First-principles data

r²SCAN run on amorphous InZnO_x (In/Zn = 1/2), Zn atom (bonded to 4 O; 3.15 Å from the defect) at an O vacancy with one H 2.5 Å away (charge -1; as H on metal; the missing O was bonded to 1 In and 3 Zn; the metals nearest to the vacant site are In at 1.6 Å, Zn at 1.8 Å, Zn at 1.8 Å, Zn at 2.1 Å and In at 3.4 Å) (remark: such values missed their lab check; a learned potential made the glass; it may ionize in a larger cell; metals trap two of the electrons, and in HSE06 such forms are almost never as stable as charge +1) finished: QCC C_Q for Zn-67 = 16.1 MHz, η (EFG) = 0.33
LAK on r²SCAN geometries run on amorphous In-Ga-Zn oxide (In:Ga:Zn = 2:1:3), Zn atom (neighbours O at 1.91, 1.92 and 2.09 Å; H at 1.67 Å; nearest metal Zn at 2.69 Å; 1.67 Å from the defect) at interstitial H (charge -1; as H on metal; nearest metals Zn at 1.7 Å, Zn at 1.7 Å, Zn at 2.5 Å, Zn at 2.7 Å and In at 3.0 Å) (remark: such values missed their lab check; a learned potential made the glass; usually not the lowest form at this charge; includes a lasting rearrangement of the glass; the sign means little, as η is near 1) finished: QCC C_Q for Zn-67 = -25.0 MHz, η (EFG) = 0.96
r²SCAN run on amorphous Ga-Zn oxide (Ga:Zn = 1:5), Zn atom (bonded to 4 O; 3.85 Å from the defect) at an O vacancy (charge 0; the missing O was bonded to 4 Zn; nearest metals Zn at 1.6 Å, Zn at 1.7 Å, Zn at 1.9 Å, Zn at 2.4 Å and Zn at 3.1 Å) (remark: such values missed their lab check; a learned potential made the glass) finished: QCC C_Q for Zn-67 = -13.5 MHz, η (EFG) = 0.66
r²SCAN run on amorphous GaZnO_x (Ga/Zn = 1/2), Zn atom (bonded to 4 O; 3.52 Å from the defect) at an O vacancy holding one H (charge +1; as H on metal; the missing O was bonded to 1 Ga and 2 Zn; nearest metals Ga at 1.7 Å, Zn at 2.0 Å, Zn at 2.1 Å, Ga at 3.0 Å and Zn at 3.4 Å) (remark: such values missed their lab check; a learned potential made the glass) finished: QCC C_Q for Zn-67 = 22.2 MHz, η (EFG) = 0.47